DFT results

compound, case, functional, remark, result
isolated neutral Zr–Te atom pair, "lowest electronic state found, head-on collision, by centre-of-mass energy", scalar-relativistic Hartree-Fock, not checked against measurements, classical turning point at 1 eV 2.118 Å; classical turning point at 3 eV 2.026 Å; classical turning point at 10 eV 1.835 Å; classical turning point at 30 eV 1.577 Å; classical turning point at 100 eV 1.252 Å; classical turning point at 300 eV 0.963 Å
isolated neutral Cr–Ni atom pair, "lowest electronic state found, head-on collision, by centre-of-mass energy", scalar-relativistic ωB97M-V, not checked against measurements, classical turning point at 1000 eV 0.516 Å; classical turning point at 3000 eV 0.3596 Å
an isolated pair of neutral Cd and In atoms, "lowest electronic state found, head-on collision, by centre-of-mass energy", scalar-relativistic LDA, not checked against measurements, classical turning point at 1000 eV 0.716 Å; classical turning point at 3000 eV 0.518 Å
isolated neutral C–Cl atom pair, "lowest electronic state found, head-on collision, by centre-of-mass energy", scalar-relativistic LDA, not checked against measurements, classical turning point at 1000 eV 0.3071 Å; classical turning point at 3000 eV 0.1783 Å
isolated neutral F–Sn atom pair, "lowest electronic state found, head-on collision, by centre-of-mass energy", scalar-relativistic MP2, not checked against measurements, classical turning point at 1000 eV 0.4833 Å; classical turning point at 3000 eV 0.315 Å
an isolated pair of neutral Ar and Y atoms, "lowest electronic state found, head-on collision, by centre-of-mass energy", scalar-relativistic PBE0, not checked against measurements, classical turning point at 1 eV 2.376 Å; classical turning point at 3 eV 2.062 Å; classical turning point at 10 eV 1.726 Å; classical turning point at 30 eV 1.415 Å; classical turning point at 100 eV 1.081 Å; classical turning point at 300 eV 0.809 Å
isolated neutral B–Tl atom pair, "lowest electronic state found, head-on collision, by centre-of-mass energy", scalar-relativistic LDA, "not checked against measurements; lacks spin-orbit coupling, which matters here", classical turning point at 1 eV 1.615 Å; classical turning point at 3 eV 1.523 Å; classical turning point at 10 eV 1.343 Å; classical turning point at 30 eV 1.119 Å; classical turning point at 100 eV 0.861 Å
isolated neutral Cd–Lu atom pair, "lowest electronic state found, head-on collision, by centre-of-mass energy", scalar-relativistic ωB97M-V, not checked against measurements, classical turning point at 1 eV 2.409 Å; classical turning point at 3 eV 2.159 Å; classical turning point at 10 eV 1.823 Å; classical turning point at 30 eV 1.514 Å; classical turning point at 100 eV 1.209 Å; classical turning point at 300 eV 0.959 Å
an isolated pair of neutral B and Ba atoms, "lowest electronic state found, head-on collision, by centre-of-mass energy", scalar-relativistic r2SCAN, not checked against measurements, classical turning point at 1000 eV 0.4155 Å; classical turning point at 3000 eV 0.2606 Å
an isolated pair of neutral Na and Ca atoms, "lowest electronic state found, head-on collision, by centre-of-mass energy", scalar-relativistic LDA, not checked against measurements, classical turning point at 1000 eV 0.4049 Å; classical turning point at 3000 eV 0.2463 Å
isolated neutral P–Cr atom pair, "lowest electronic state found, head-on collision, by centre-of-mass energy", scalar-relativistic MP2, "not checked against measurements; less sure, as one determinant describes the pair poorly", classical turning point at 30 eV 1.159 Å
isolated neutral Ga–Pb atom pair, "lowest electronic state found, head-on collision, by centre-of-mass energy", scalar-relativistic LDA, not checked against measurements, classical turning point at 300 eV 0.925 Å; classical turning point at 1000 eV 0.684 Å; classical turning point at 3000 eV 0.503 Å
isolated neutral N–Ge atom pair, "lowest electronic state found, head-on collision, by centre-of-mass energy", scalar-relativistic PBE0, not checked against measurements, classical turning point at 1000 eV 0.3837 Å; classical turning point at 3000 eV 0.2391 Å
isolated neutral Sc–Zn atom pair, "lowest electronic state found, head-on collision, by centre-of-mass energy", scalar-relativistic MP2, not checked against measurements, classical turning point at 1 eV 2.321 Å; classical turning point at 3 eV 1.937 Å; classical turning point at 10 eV 1.566 Å; classical turning point at 30 eV 1.256 Å; classical turning point at 100 eV 0.967 Å; classical turning point at 300 eV 0.725 Å
an isolated pair of neutral Ca and Ba atoms, "lowest electronic state found, head-on collision, by centre-of-mass energy", scalar-relativistic LDA, not checked against measurements; the basis may hold a barely bound electron too tightly, classical turning point at 1000 eV 0.608 Å
isolated neutral S–Kr atom pair, "lowest electronic state found, head-on collision, by centre-of-mass energy", scalar-relativistic PBE0, not checked against measurements, classical turning point at 1000 eV 0.524 Å; classical turning point at 3000 eV 0.3469 Å
isolated neutral N–Te atom pair, "lowest electronic state found, head-on collision, by centre-of-mass energy", scalar-relativistic ωB97M-V, not checked against measurements, classical turning point at 1000 eV 0.4556 Å; classical turning point at 3000 eV 0.2907 Å
isolated neutral Rb–Mo atom pair, "lowest electronic state found, head-on collision, by centre-of-mass energy", scalar-relativistic LDA, not checked against measurements, classical turning point at 1 eV 2.210 Å; classical turning point at 3 eV 1.986 Å; classical turning point at 10 eV 1.701 Å; classical turning point at 30 eV 1.445 Å; classical turning point at 100 eV 1.155 Å; classical turning point at 300 eV 0.903 Å
isolated neutral Be–Se atom pair, "lowest electronic state found, head-on collision, by centre-of-mass energy", scalar-relativistic r2SCAN, not checked against measurements, classical turning point at 1 eV 1.423 Å; classical turning point at 3 eV 1.356 Å; classical turning point at 10 eV 1.209 Å; classical turning point at 30 eV 0.992 Å; classical turning point at 100 eV 0.715 Å; classical turning point at 300 eV 0.511 Å
an isolated pair of neutral Co and La atoms, "lowest electronic state found, head-on collision, by centre-of-mass energy", scalar-relativistic ωB97M-V, not checked against measurements, classical turning point at 1 eV 1.645 Å; classical turning point at 3 eV 1.580 Å; classical turning point at 10 eV 1.449 Å; classical turning point at 30 eV 1.276 Å; classical turning point at 100 eV 1.055 Å; classical turning point at 300 eV 0.852 Å
isolated neutral Mo–Pd atom pair, "lowest electronic state found, head-on collision, by centre-of-mass energy", scalar-relativistic Hartree-Fock, not checked against measurements, classical turning point at 3000 eV 0.4881 Å
isolated neutral Pb–Bi atom pair, "lowest electronic state found, head-on collision, by centre-of-mass energy", scalar-relativistic PBE0, not checked against measurements, classical turning point at 300 eV 1.093 Å; classical turning point at 1000 eV 0.830 Å; classical turning point at 3000 eV 0.617 Å
isolated neutral Co–I atom pair, "lowest electronic state found, head-on collision, by centre-of-mass energy", scalar-relativistic LDA, not checked against measurements, classical turning point at 1000 eV 0.622 Å; classical turning point at 3000 eV 0.4487 Å
isolated neutral K–Cu atom pair, "lowest electronic state found, head-on collision, by centre-of-mass energy", scalar-relativistic CCSD(T), not checked against measurements, classical turning point at 1000 eV 0.508 Å; classical turning point at 3000 eV 0.3385 Å